Calculated properties

compound & symmetry & case & functional & nearest-neighbor distance of Na at the dislocation core, charge state +1 [Å] & q_Löwdin(Na) at the dislocation core, defect charge q = +1 [e] & distance r from the core center, most stable site, charge state +1 [Å] & percentage excess in Voronoi volume, in the pristine core, at its preferred site in charge state +1 [%] \\
\hline
cubic silicon carbide & F-43m, cubic & interstitial sodium at the 30° Shockley partial with an carbon core, Burgers vector 1/6⟨112⟩, line along ⟨110⟩, glide plane (111), core structure: glide set, with its core atoms paired along the line, one defect per 12.3 Å of line & r2SCAN meta-GGA & 2.27 & 0.82 & 0.4 & 3.7 \\